First-principles data

Formula  Space group  Case  Theory  Surface energy [J/m²]
Y<sub>2</sub>SbO<sub>2</sub>  I4/mmm  (102)-oriented surface  r2SCAN  0.85